Compound; Symmetry; Case; Theory; Result
monoclinic GeSi2; No. 8; uniaxial [001] strain of +1.5%, laterally clamped; DFT (PBE); "average nearest-neighbor distance 2.401 Å; shortest center-to-vertex distance in the Si coordination polyhedron 2.372 Å; d_max from Si to its first coordination shell 2.460 Å"
rhombohedral As3PZn6; No. 166; -; DFT (r2SCAN); average volume per atom 19.5 Å³/atom